The (110) surface plane of cubic BaSrIn intermetallic [F-43m] (14.4 Å slab) was studied in PBEsol, where its E_vac − E_F equals 2.8 eV.
TaNb2W6Al3 [Immm] was studied in HSE06 (remark: doubtful: it relaxed to a cell whose proportions differ from the given one's by over 8%), where its atomic volume equals 16 A^3/atom.